Calculated properties

| compound | space group | system | functional | remark | result |
|---|---|---|---|---|---|
| germanium | - | Mn interstitial defect, at the measured lattice, charge +2, spin 5/2, about Td symmetry, nucleus: Ge with 4 Ge at 2.44 to 2.45 Å, 4.71 Å from the atom with the most spin, mean of 12 alike | HSE06 hybrid DFT | the isotropic part lacks core polarization | principal ⁷³Ge hyperfine value (smallest in size) -0.56 MHz; principal ⁷³Ge hyperfine value (middle in size) -0.57 MHz; principal ⁷³Ge hyperfine value (largest in size) -0.78 MHz |
| zinc-blende CdTe | F-43m | vacancy of Te, charge +2, atom: Cd with 3 Te at 2.76 Å, 3.6 Å from the defect | PBEsol ΔSCF on r2SCAN geometries | such values missed their lab check, which had only other elements | core-level Cd 3d binding-energy shift (relative to the perfect crystal) 0.89 eV |
| zinc-blende ZnS | - | Sb on the Zn site | r2SCAN meta-GGA | - | local moment on the Sb atom (charge 0, in its PAW sphere) 0.30 μB |
| homogeneous gas reaction in which RhCl(PF3) oxidatively adds H2S to afford RhH(SH)Cl(PF3) | - | - | r2SCAN-D4//ωB97X-D3(BJ) | the same calculation in ωB97M-V missed its lab check on activation energies | activation enthalpy at 298 K (from separated reactants, triplet path) -22.0 kJ/mol |
| thermal ALD of Mo on Mo(110) from MoO2I2, then H2 | - | doses: 10 Pa for 2 s then 100 Pa for 10 s, with 5 s purges | a mean-field microkinetic model on rev-vdW-DF2 (worse than guessing on published processes) | this model missed its lab check; saturation is unsure, as dense layers rebuild the surface; no growth of Mo, with solid MoO2 favoured; that may be false, as this functional puts deposition too far uphill | net Mo growth per cycle (300 °C) 0.00 atoms/nm² |
| (101) face of alpha-cristobalite (SiO2) bearing 4.9 OCH3 groups per square nanometer | - | surface C atom (bonded to 3 H, and to O of the adsorbate; 0.7 Å above the adsorbate-free surface's top heavy atom) beside reacted H2O (split into CH4O (with CH3 from the slab, with no bond to the surface) and H (on O)), coverage 0.61 × 10¹⁴ cm⁻² | r2SCAN ΔSCF on r2SCAN+rVV10 geometries | its lab check passed, but had no case like this; other products may be lower | core-level C 1s binding energy (from the vacuum level of the adsorbate-free surface, calibrated to one measured line) 291.26 eV |
| SiHCl3 adsorbed on Si-terminated PtSi(011) (axes b < a < c) precovered with 5.1 F per nm² | - | surface cell area 1.58 nm² | rev-vdW-DF2 | - | net Bader charge on the adsorbate 0.03 e; work function change on adsorption -0.20 eV; highest harmonic wavenumber of the adsorbate 2245 cm-1 |
| bulk LaCl3 | P63/m | etch reaction LaCl3(s) + 2 Hdmae(g) → LaCl(dmae)2(g) + 2 HCl(g) (dmae = 2-dimethylaminoethoxide) | HSE06-D3(BJ)//r2SCAN+rVV10 | only r2SCAN+rVV10 has a lab check's verdict | overall reaction energy per atom removed 3.62 eV |